DFT results

## europium nickel arsenide EuNi5As3 (Cmcm, No. 63)
r²SCAN results
d(log moment)/d(log volume): 0.00
inverse volume compressibility: 137 GPa

## BaLaB<sub>2</sub>O<sub>6</sub> (No. 15)
r²SCAN results
d(log moment)/d(log volume): 0.19
inverse volume compressibility: 73.7 GPa

## Cr<sub>2</sub>Zn<sub>2</sub>O<sub>7</sub> (No. 15)
r2SCAN+U results
d(log moment)/d(log volume): -0.25
inverse volume compressibility: 37.6 GPa

## MnCr<sub>8</sub> (No. 139)
r²SCAN results
d(log moment)/d(log volume): 1.72
inverse volume compressibility: 81.5 GPa